First-principles data

## wurtzite gallium nitride (space group No. 186), Si–vacancy defect pair (SiGa–VGa), charge +1, spin 3/2, about C1 symmetry, nucleus: Ga with 4 N at 1.93 to 1.94 Å, 1.93 Å from the atom with the most spin
hybrid DFT (HSE06) results
remark: a state with opposed spins is lower; the ground state is unsure; the isotropic part lacks core polarization
smallest-magnitude principal value of the ⁶⁹Ga hyperfine tensor: -35.0 MHz
intermediate-magnitude principal value of the ⁶⁹Ga hyperfine tensor: -35.2 MHz
gallium-69 hyperfine parameter along the principal axis of strongest coupling: -36.3 MHz